1. hydroxylated α-cristobalite SiO2(101) with 4.9 single silanols per nm², reaction O-HfBr3* + H2O + H2O → O-HfBr2(OH)* + HBr + H2O (co-reactant's ligand exchange; following O-H* + HfBr4 → O-HfBr3* + HBr; the grafted Hf is bonded to one O and one OH of the surface), 1.63 nm² cell: HSE06-D3(BJ)//r²SCAN+rVV10 (remark: r2SCAN+rVV10 missed its lab check on barriers; a lower path may exist; the products lie above the transition state; the saddle covers only part of the step) ΔE‡ (from the adsorbed state) 1.25 eV, apparent barrier referenced to separated reactants -0.50 eV, max(Ej − Ei) over all states i and later states j of the reaction path, including the desorbed state 2.07 eV